Computed values

TASK gives O vacancy near the amorphous La2O3/amorphous SiO2 interface (1.8 Å into the amorphous La2O3 from interface 1) (remark: one site in one model; a metastable level in HSE06; the glass itself may hold the carrier; the defect moves or rebonds away from this site; a nearby site is lower; a lower state of another sort isn't counted; a lower structure may be missing; the same calculation in HSE06 missed its lab check) a (+2/+1) charge transition level above the VBM of amorphous La2O3 of 4.38 eV.
r²SCAN predicts that an O vacancy near the interface of amorphous La2O3 on amorphous HfO2 (0.5 Å into the amorphous HfO2 from interface 1) (remark: one site in one model; one charge is only metastable; the glass itself may hold the carrier; the same calculation in HSE06 missed its lab check) has a (-1/-2) charge transition level above the VBM of amorphous La2O3 of 3.75 eV.